Calculations on a Ga atom (bonded to 4 O; 3.94 Å from the defect) at an O vacancy holding two H (charge +2; as one H on metal and a hydroxyl; the missing O was bonded to 2 In, 1 Ga and 1 Zn; nearest metals Zn at 2.0 Å, Ga at 2.1 Å, In at 2.6 Å, In at 2.7 Å and Ga at 3.3 Å) in low-density non-crystalline InGaZnO4 (mass density 4.75 g/cm³) with LAK on r2SCAN geometries (remark: such values missed their lab check; a learned potential made the glass) yield a ⁷¹Ga quadrupole coupling C_Q (eQV_zz/h) of 10.4 MHz.